{"compound": "Ta3W3Mo2", "space_group": "P-1", "method": "BEEF-vdW", "average DOS within approximately ±0.4 eV of the Fermi level [states/eV per atom]": 0.539}
{"compound": "Ti4GeN3", "space_group": "P63/mmc", "method": "BEEF-vdW", "average DOS within approximately ±0.4 eV of the Fermi level [states/eV per atom]": 0.481}
{"compound": "TaPd6Al", "space_group": "P4/mmm", "method": "HSE06", "average DOS within approximately ±0.4 eV of the Fermi level [states/eV per atom]": 0.146}
{"compound": "Rb4Fe2S5", "space_group": "P-1", "system": "Va_Fe[0] defect (site 2 of 2), 44-atom simulation cell", "method": "PBEsol", "remark": "not the ground state", "average DOS within approximately ±0.4 eV of the Fermi level [states/eV per atom]": 0.437, "spin polarization around the Fermi energy [%]": 24.75, "cell spin magnetic moment [Bohr magnetons]": 21.98, "maximum spin magnetic moment on a single atom [Bohr magnetons]": 2.869}
{"compound": "CoSi4", "space_group": "I4/mmm", "system": "In_Si defect, 1 out of 20", "method": "BEEF-vdW", "average DOS within approximately ±0.4 eV of the Fermi level [states/eV per atom]": 0.303}
{"compound": "Ti3Nb13", "space_group": "Amm2", "system": "Sc_Ti defect (next to 12 Nb and 2 Ti), 1 out of 6", "method": "PBEsol", "average DOS within approximately ±0.4 eV of the Fermi level [states/eV per atom]": 1.459}
{"compound": "Nb2BAs", "space_group": "P63/mmc", "system": "Sb_As defect, 1 out of 8", "method": "mBEEF", "average DOS within approximately ±0.4 eV of the Fermi level [states/eV per atom]": 0.293}
{"compound": "IrCo", "space_group": "R3m", "method": "r2SCAN+rVV10", "remark": "not the ground state", "average DOS within approximately ±0.4 eV of the Fermi level [states/eV per atom]": 1.048, "spin polarization around the Fermi energy [%]": -37.48, "maximum spin magnetic moment on a single atom [Bohr magnetons]": 2.110}